{"compound": "Sc2Co4MgZn", "space_group": "Amm2", "method": "GGA-PBEsol", "mean Mg–neighbor distance (12 nearest neighbors) [Å]": 2.701}